{"formula": "tantalum nickel hydride Ta2Ni2H3", "sg": "Pmc2_1, orthorhombic", "xc": "r²SCAN", "net magnetization [Bohr magnetons per atom]": 0.00}
{"formula": "BaH2 (barium hydride)", "sg": "P6_3/mmc, hexagonal", "xc": "r²SCAN", "net magnetization [Bohr magnetons per atom]": 0.00}